First-principles data

- ordered Hf0.5Zr0.5O2 in Pc, La–Ga complex (La_Zr–Ga_Hf), polar orthorhombic phase, Hf and Zr in alternate (001) planes, charge -1, spin 1/2, about C1 symmetry, nucleus: Zr with 7 O at 2.05 to 2.30 Å, 2.15 Å from the atom with the most spin: r2SCAN on HSE06 geometries (remark: this charge is never the stable one) ⁹¹Zr nuclear quadrupole coupling constant (NQCC) 35.9 MHz, atomic spin population (Voronoi partitioning) -0.017 electrons
- monoclinic ZrO2 in P21/c, N on O's site next to Ti on Zr's site, charge 0, spin 1/2, on the O site with 3 Zr at a mean 2.09 Å, about C1 symmetry, nucleus: Zr with 6 O at 2.05 to 2.25 Å and 1 N at 2.18 Å, 2.18 Å from the atom with the most spin: HSE06 hybrid DFT (remark: not checked against measurements; this charge is never the stable one) ⁹¹Zr nuclear quadrupole coupling constant (NQCC) -26.6 MHz, asymmetry parameter of the electric-field-gradient (EFG) tensor 0.36
- alpha-quartz silica, Zr–Hf complex (Zr_Si–Hf_Si), charge -1, spin 1/2, about C1 symmetry, nucleus: Zr with 4 O at 1.97 to 2.00 Å, part of the defect and with the most spin: r2SCAN on HSE06 geometries (remark: not checked against measurements; a lower, rearranged state exists; the sign means little, as η is near 1) ⁹¹Zr nuclear quadrupole coupling constant (NQCC) 55.8 MHz
- cubic yttrium oxide in Ia-3, Zr incorporated on the Y sublattice, charge 0, spin 1/2, on the Y site with 6 O at a mean 2.28 Å, about C3 symmetry, nucleus: Zr with 6 O at 2.17 to 2.25 Å, part of the defect and with the most spin: PBEsol on HSE06 geometries (remark: not checked against measurements) ⁹¹Zr nuclear quadrupole coupling constant (NQCC) -30.4 MHz